With DFT (r2SCAN), we obtain for Ni substituting for Al at the Σ7 (321)[-111] symmetric tilt grain boundary in CsCl-type RuAl (one solute per 1.00 nm² of GB, occupying the most loosely packed Al site) (remark: not checked against measurements) a segregation energy from substitutional solution in the RuAl bulk (negative when the solute is bound) of 0.09 eV.

Calculations on Si substituting for Ru at the metastable form of the coincidence interface of RuAl(110) with O-terminated α-quartz SiO2(0001) (most compressed Ru site, solute density 1/1.26 nm⁻², coincidence cell 10:6, twist 0°, ε(SiO2) = 1.1%, -1%) with DFT (r2SCAN) (remark: not checked against measurements; an idealized interface, with no sites tried inside the SiO2; the partner has distorted; the clean interface may be only metastable; may not be fully relaxed; the host has moments that may be an artifact; the interface was relaxed in a higher electronic state) yield a segregation energy from substitutional solution in the RuAl bulk (negative when the solute is bound) of 0.03 eV.